amorphous In-Ga-Zn oxide (In:Ga:Zn = 1:1:4), O atom (bonded to 1 In and 3 Zn; 2.86 Å from the defect) at an O vacancy holding one H (charge +1; as H on metal; the missing O was bonded to 4 Zn; nearest metals Zn at 2.1 Å, Zn at 2.3 Å, Zn at 2.4 Å, Zn at 2.6 Å and Zn at 3.3 Å) by r2SCAN (remark: not checked against measurements; a learned potential made the glass; includes a lasting rearrangement of the glass; without the cell's charged background, about 0.2 eV higher per unit of positive charge; with the core hole its sign may differ) → initial-state O 1s binding-energy shift (relative to its element's mean in the defect-free film) 0.48 eV, initial-state O 1s binding-energy shift (relative to the same atom without the defect) 0.02 eV
gaseous [BCl2(NEtMe)]2 by PBE0-D3(BJ) → B-Cl distance (centre to ligand) 1.826 Å, shortest B-N distance (centre to ligand) 1.609 Å, longest B-N distance (centre to ligand) 1.613 Å, intrinsic atomic orbital charge on the central B 0.21 e, Bader charge on the central B 2.08 e, distance between the two central atoms 2.203 Å
Al2O3(0001) (α phase, clean surface), surface Al atom (bonded to 3 O, and to N of the adsorbate; 0.3 Å above the adsorbate-free surface's top heavy atom; one of 3 alike) beside intact adsorbed Hf(NEtMe)4, coverage 0.73 per nm² by r2SCAN ΔSCF on r2SCAN+rVV10 geometries (remark: its lab check passed, but had no case like this; its calibration, in a metal, may not carry over) → core-level Al 2p3/2 binding energy (from the vacuum level of the adsorbate-free surface, calibrated to one measured line) 77.99 eV
m-hafnium oxide, fluorine-for-oxygen substitution, charge -1, on the O site with 3 Hf at 2.04 to 2.14 Å, atom: Hf with 6 O at 2.07 to 2.28 Å and 1 F at 2.24 Å, 2.2 Å from the defect by r2SCAN ΔSCF (remark: such values missed their lab check, which had only other elements; the frozen core may make Hf's shifts 10 to 20% too large; less sure, as charge may have moved towards the hole) → core-level Hf 4f binding-energy shift (relative to the perfect crystal) -1.84 eV, final-state (screening) part of the Hf 4f shift (relative to the perfect crystal) -1.06 eV
near-interface O vacancy with 2 N substituted for 2 O beside it, for amorphous Al2O3 on amorphous InGaZnO4, 2.4 Å into the amorphous InGaZnO4 from interface 1 by HSE06 (remark: one site in one model; one charge is only metastable; the glass itself may hold the carrier; a nearby site is lower; a lower state of another sort isn't counted; the defect moves or rebonds away from this site; includes a wider rearrangement of the stack; this method missed its lab check) → transition level above valence band of amorphous InGaZnO4 (+2/+1) 3.49 eV
rearranged form of amorphous Si3N4 with F and NH, after replacing 2.6 N per nm² by 3 F each, reaction N(surface) + 3 HF(g) → 3 F(surface) + NH3(g), 1.16 nm² cell by HSE06//r2SCAN+rVV10 (remark: not checked against measurements; a rebuilt layer, which a real surface needn't reach; its edge-sharing tetrahedra may be unusually reactive; one patch of a glass that a learned potential made) → mean reaction energy (from zero up to this coverage) -3.82 eV, mean reaction energy (from 1.7 per nm² up to this coverage) -3.54 eV
diamond-cubic germanium, nitrogen-vacancy complex, at the measured lattice, charge -3, atom: N with 3 Ge at 1.95 to 1.96 Å, part of the defect by HSE06 ΔSCF on r2SCAN geometries (remark: such values missed their lab check; one k-point can split like atoms by about 0.3 eV) → core-level N 1s binding-energy shift (relative to N on Ge's site at charge -1) -0.01 eV
one Na atom on free-standing monolayer 1H-MoS2 with Re in place of one Mo by r2SCAN+rVV10 (remark: this method missed its lab check) → binding energy (at its deepest site, against the free atom, positive if bound) 1.68 eV, energy relative to the free atom (at the transition state for passing through) 5.58 eV, energy relative to bulk Na (at its deepest site) -0.54 eV, energy relative to bulk Na (at the transition state for passing through) 6.71 eV, energy relative to an adatom on the pristine sheet (at its deepest site) -0.18 eV, energy relative to an adatom on the pristine sheet (at the transition state for passing through) 7.07 eV